Task: estimate the HSE06 on r2SCAN geometries result for an O atom (bonded to 2 In, 1 Ga and 1 Zn; 2.70 Å from the defect) at an O vacancy holding two H (charge 0; as two H on metals; the missing O was bonded to 2 In and 1 Ga; nearest metals Ga at 1.8 Å, In at 2.3 Å, In at 2.4 Å, Ga at 3.2 Å and Ga at 3.4 Å) in low-density a-InGaZnO₄ (ρ = 5.24 g/cm³) (remark: such values missed their lab check; a learned potential made the glass).
Answer: ¹⁷O quadrupolar coupling constant C_Q 2.71 MHz